First-principles data

compound	space group	functional	mean atomic volume [Å^3/atom]
ScAl₃N₄	Cm, No. 8	PET-OMAD-S (machine-learned potential)	11